* TiN(111), with a full layer of O in the places of the next N, and H on one O in three, C atom (in C2H5Zn; bonded to 2 H, C and Zn) of the adsorbed product of the step O-H* + ZnEt2 → O-ZnEt* + C2H6, coverage 1.08 per nm²: PBEsol ΔSCF on r²SCAN+rVV10 geometries (remark: its lab check passed, but had no case like this; an idealized termination; the product may have lower forms; the hole is probably overscreened in this small cell) C 1s core-level binding energy relative to EF (calibrated against one experimental peak) 284.67 eV
* Co(CH2CHCH2)(CO)2* → Co(CO)2* + CH2CHCH2* on Co/Si-terminated CoSi2(110): optB88-vdW//rev-vdW-DF2 (remark: this method puts whole depositions too far uphill) energy of reaction with all species adsorbed separately -0.21 eV
* solid Fe(C8H13SeSi)(C5H5) (C8H13SeSi has SMILES C[Si](C)(C)[Se]c1ccc[cH-]1), molecular crystal, space group Pnma, 4 formula units per primitive cell: PBE0-D4//rev-vdW-DF2 (remark: the same calculation in rev-vdW-DF2 missed its lab check on differences between like compounds; melting and decomposition are ignored; this method overstates metal-organics' vapor pressures, on average over tenfold) log10(p_vap/Pa) at 25 °C -0.2, log10(p_vap/Pa) at 50 °C 1.2, log10(p_vap/Pa) at 100 °C 3.3, log10(p_vap/Pa) at 150 °C 4.9, temperature at which the vapour pressure of the solid reaches 1 Torr 343 K
* hydroxylated monoclinic HfO2(-111), with 2.3 terminal OH, 2.3 bridging OH and 2.3 H2O per nm², reaction O-H* + ZnEt2 → O-ZnEt* + C2H6 (first ligand exchange), 1.31 nm² cell: rev-vdW-DF2//r²SCAN+rVV10 (remark: not checked against measurements) pre-reaction adsorption energy, negative when bound -0.60 eV, reaction energy at the most stable site found, from separated reactants to separated products -1.56 eV
* the reaction CH3N(CH3)CH2CHNCH* → N(CH3)2* + CH2CHNCH* on Al-terminated NiAl(100): harmonic transition-state theory on r²SCAN+rVV10//rev-vdW-DF2 (remark: the same calculation in rev-vdW-DF2 missed its lab check on barriers) lg(k_fwd/s⁻¹) at 200 °C 5.9, lg(k_fwd/s⁻¹) at 300 °C 7.3, lg(k_fwd/s⁻¹) at 400 °C 8.3, log10 of the reverse rate constant in s⁻¹ at 300 °C, per site at unit coverages -0.2
* amorphous GaZnO_x (Ga/Zn = 1/2), O atom (bonded to 3 Ga at 1.84 to 1.92 Å), defect-free, quenched sample 7: LAK on r²SCAN geometries (remark: such values missed their lab check; a learned potential made the glass) C_Q (e²qQ/h) of ¹⁷O 5.26 MHz
* the gas-phase dissociative electron attachment e⁻ + SnCl3(hfac) → SnCl3 + hfac⁻, hfac: hexafluoroacetylacetonato: r²SCAN-D4//ωB97X-D3(BJ) (remark: not checked against measurements) thermochemical threshold at 0 K -1.08 eV
* unsupported 5-cation-layer Hf0.5Zr0.5O2 (111) slab cleaved from the centrosymmetric orthorhombic Pbcn phase, indexed on a 4.9 × 5.7 × 5.2 Å cell, Hf and Zr in alternate planes, with 1 HF taken up on each face per 48 Å² cell: r²SCAN+rVV10 (remark: not checked against measurements; it may have no barrier to the lower form; sensitive to the arrangement of H; only metastable) cation sublattice layer spacing L1–L2 (L1 at the face with the higher vacuum level E_vac) 3.037 Å, cation sublattice layer spacing L2–L3 (L1 at the face with the higher vacuum level E_vac) 3.044 Å, cation sublattice layer spacing L3–L4 (L1 at the face with the higher vacuum level E_vac) 3.042 Å, cation sublattice layer spacing L4–L5 (L1 at the face with the higher vacuum level E_vac) 3.036 Å
* gaseous Pt(O2CH)2, name: bis(formato)platinum: binary-encounter-Bethe (BEB) theory on Hartree-Fock orbitals with an ωB97M-V threshold (remark: not checked against measurements) total ionization cross section at an incident electron energy of 10 eV 0.0329 Å²
* interstitial C near the interface of nitrided SiO2 on 4H-SiC(11-20), 0.9 Å into the 4H-SiC from interface 2, bonded to 1 C + 2 Si at charge +2, bonded to 4 Si at charge -2: HSE06 (remark: one site in one model; shallow levels aren't counted; the defect moves or rebonds away from this site) stable charge state q at EF = EV (4H-SiC) 1 e, stable charge state at the CBM of 4H-SiC -2 e
* V_O in amorphous Ga-Zn-O (Ga:Zn = 1:5 at. ratio), mean over samples: r²SCAN + transition-state theory (remark: a learned potential made the glass; not checked against measurements) log D (base 10, D in cm²/s) for the +2 charge state at 100 °C -21.4
* hydroxylated α-cristobalite SiO2(101) (single silanols, 4.9 OH/nm²), gain peak (mostly the O-H stretch of weakly hydrogen-bonded OH bonded to Si) in the infrared difference spectrum (after less before, reacting groups only, field normal to the surface, 20 cm-1 line width) of the step O-SiMe3* + ZnEt2 → O-ZnEt* + SiMe3Et (earlier: SiMe3(NMe2) binds at O-H and loses NMe2 as HNMe2), 1.6 nm² cell: r²SCAN+rVV10 (remark: such values missed their lab check in r2SCAN+rVV10; the product may have lower forms) harmonic vibrational wavenumber ν̃ 3744 cm^-1
* orthorhombic PdSi (Pnma, No. 62), free-standing (010) slab, 0.52 nm thick,, 3 atomic layers: PBEsol on rescaled r²SCAN geometries (remark: this method missed its lab check on elements' work functions) WF 4.63 eV
* heavily doped GaSb (F-43m) with 1.56% substitution of Ga by Cd ([Cd] = 2.7×10²⁰ cm⁻³), periodic array of neutral dopants, at the undoped r2SCAN+rVV10 lattice, no spin-orbit coupling: LAK on r²SCAN geometries (remark: the same calculation in HSE06 missed its lab check) calculated bandgap shift upon doping, measured between the host-like band edges -0.036 eV
* pristine Al(111), ordered monolayer of the thiol C4H10S (R-SH → RS* + ½ H2, R = butyl), 4.15 molecules per nm², 2 per cell: r²SCAN+rVV10 on rev-vdW-DF2 geometries (remark: this kind of calculation missed its lab check; such changes were mostly too negative; a thicker slab binds a little more weakly) work function shift ΔΦ on coating -0.93 eV
* an O vacancy in amorphous In-Sn oxide (In:Sn = 9:1), mean over sites: HISS + transition-state theory with r²SCAN prefactors (remark: a learned potential made the glass; not checked against measurements; leaves out hops that are too fast for the theory, which lowers the mean) log10 of the vacancy hop rate (s⁻¹), lowest-barrier hop, charge state +2, 100 °C 4.4, log10 of the vacancy hop rate (s⁻¹), lowest-barrier hop, charge state +2, 250 °C 6.9, log10 of the vacancy hop rate (s⁻¹), lowest-barrier hop, charge state +2, 400 °C 8.3